Simulation summary

crystal  symmetry  functional  result
SnTa3S8  P63mc  r²SCAN  minimum tantalum–sulfur bond distance d_min 2.40 angstrom; minimum tin–sulfur bond distance d_min 2.64 angstrom
C8H10N4O4S  P-1, triclinic  r2SCAN+rVV10  minimum hydrogen–oxygen bond distance d_min 0.97 angstrom; minimum hydrogen–nitrogen bond distance d_min 1.01 angstrom; minimum carbon–hydrogen bond distance d_min 1.08 angstrom; minimum carbon–oxygen bond distance d_min 1.23 angstrom; minimum oxygen–nitrogen bond distance d_min 1.23 angstrom; minimum carbon–nitrogen bond distance d_min 1.32 angstrom
Er-Cu-Cd compound ErCu4Cd  F-43m, cubic  r²SCAN  shortest Cu–Cu bond length 2.50 angstrom; minimum copper–cadmium bond distance d_min 2.95 angstrom; minimum erbium–copper bond distance d_min 2.95 angstrom
titanium molybdenum phosphide (TiMoP2)  P-3m1, trigonal  r²SCAN  minimum molybdenum–phosphorus bond distance d_min 2.47 angstrom; minimum titanium–phosphorus bond distance d_min 2.48 angstrom
MgCu3P2  C2/m  r²SCAN  shortest P–P bond length 2.20 angstrom; minimum copper–phosphorus bond distance d_min 2.26 angstrom; minimum magnesium–phosphorus bond distance d_min 2.68 angstrom
La2AsN  P2/c  r2SCAN+rVV10  minimum lanthanum–nitrogen bond distance d_min 2.37 angstrom; minimum lanthanum–arsenic bond distance d_min 3.04 angstrom
rubidium cerium aluminum sulfide (RbCeAlS4)  P2_1/m, monoclinic  r2SCAN+rVV10  minimum aluminum–sulfur bond distance d_min 2.21 angstrom; minimum cerium–sulfur bond distance d_min 2.73 angstrom; minimum rubidium–sulfur bond distance d_min 3.22 angstrom
Zr6C2NS3  C2/m  r²SCAN  minimum zirconium–carbon bond distance d_min 2.31 angstrom; minimum zirconium–nitrogen bond distance d_min 2.32 angstrom; minimum zirconium–sulfur bond distance d_min 2.69 angstrom
CaZn2Sb2  P-3m1  r2SCAN+rVV10  minimum zinc–antimony bond distance d_min 2.68 angstrom; minimum calcium–antimony bond distance d_min 3.19 angstrom
HfPd5Zn  P4/mmm  r²SCAN  minimum palladium–zinc bond distance d_min 2.53 angstrom; minimum hafnium–palladium bond distance d_min 2.78 angstrom; shortest Pd–Pd bond length 2.78 angstrom
Fe-Zn-Al compound Fe3ZnAl4  P4/mmm, tetragonal  r²SCAN  minimum iron–aluminum bond distance d_min 2.61 angstrom; minimum iron–zinc bond distance d_min 2.65 angstrom
Cs2MgGeO4  Pc  r²SCAN  minimum germanium–oxygen bond distance d_min 1.76 angstrom; minimum magnesium–oxygen bond distance d_min 1.94 angstrom; minimum cesium–oxygen bond distance d_min 3.08 angstrom
Sr3CaMg8  R3m  r²SCAN  shortest Mg–Mg bond length 3.16 angstrom; minimum strontium–magnesium bond distance d_min 3.69 angstrom; minimum calcium–magnesium bond distance d_min 3.71 angstrom
cadmium manganese iodide (CdMnI4)  C2/m, monoclinic  r2SCAN+U+rVV10  minimum manganese–iodine bond distance d_min 2.93 angstrom; minimum cadmium–iodine bond distance d_min 2.98 angstrom
scandium nickel germanide (Sc3Ni2Ge4)  C2/m, monoclinic  r²SCAN  minimum nickel–germanium bond distance d_min 2.33 angstrom; minimum scandium–nickel bond distance d_min 2.72 angstrom; minimum scandium–germanium bond distance d_min 2.80 angstrom
Nb-Mn-Zn compound Nb3Mn8Zn  Cm, monoclinic  r²SCAN  shortest Mn–Mn bond length 2.39 angstrom; minimum manganese–zinc bond distance d_min 2.80 angstrom; minimum niobium–manganese bond distance d_min 2.80 angstrom; shortest Nb–Nb bond length 2.82 angstrom